Simulation summary

1. amorphous Ta60Nb30Y10 oxide: r²SCAN+rVV10 (remark: a learned potential made the glass) specific heat capacity in the harmonic approximation at 100 K 0.149 J/(g K), specific heat capacity in the harmonic approximation at 150 K 0.219 J/(g K), specific heat capacity in the harmonic approximation at 200 K 0.272 J/(g K), specific heat capacity in the harmonic approximation at 250 K 0.313 J/(g K), specific heat capacity in the harmonic approximation at room temperature 0.343 J/(g K), specific heat capacity in the harmonic approximation at 400 K 0.383 J/(g K)
2. melt-quenched amorphous (ZrO2)0.758(Al2O3)0.242: r²SCAN+rVV10 (remark: a learned potential made the glass) minimum thermal conductivity at room temperature (Cahill-Pohl model) 1.2 W m⁻¹ K⁻¹, high-temperature limit of the Cahill-Pohl minimum thermal conductivity 1.4 W m⁻¹ K⁻¹, longitudinal sound velocity 6.47 km s⁻¹, transverse sound speed cT 3.47 km s⁻¹
3. amorphous Hf59Al24Ta17 oxide: r²SCAN+rVV10 (remark: a learned potential made the glass) optical dielectric constant 4.13, static relative permittivity 17.9
4. melt-quenched amorphous (Al2O3)0.299(HfO2)0.416(MgO)0.286: r²SCAN+rVV10 (remark: a learned potential made the glass) density 5.563 g/cm3, Young's modulus 140.197 GPa, ⟨CN_cation⟩ 5.136, mean bond distance 1.965 Å, formation energy per atom (E_form) -3.351 eV per atom
5. melt-quenched amorphous O66.67Hf16.67Si16.67, iron substituting for hafnium (Fe_Hf), mean across sites: DFT-HSE06 (remark: this method missed its lab check; a learned potential made the glass) E_vert(+1→0) referenced to the valence band maximum 3.61 eV, vertical defect level below Ec, charge state +1 to 0 2.34 eV, E_vert(0→-1) referenced to the valence band maximum 3.11 eV, vertical defect level below Ec, charge state 0 to -1 2.81 eV, E_vert(-1→-2) referenced to the valence band maximum 5.08 eV, vertical defect level below Ec, charge state -1 to -2 0.86 eV
6. amorphous Si69H31 at 1.891 g/cm³: r²SCAN+rVV10 (remark: a learned potential made the glass) P 0.2 GPa
7. melt-quenched amorphous Ge10Si19Te17Se54 (at.%): r²SCAN with HSE06's shift (remark: a learned potential made the glass) refractive index at a wavelength of 1550 nm 2.477
8. amorphous Al64Si36 oxide: r²SCAN+rVV10 (remark: a learned potential made the glass) density 2.817 g/cm3, Young's modulus 112.165 GPa, ⟨CN_cation⟩ 4.298, mean bond distance 1.741 Å, formation energy per atom (E_form) -3.090 eV per atom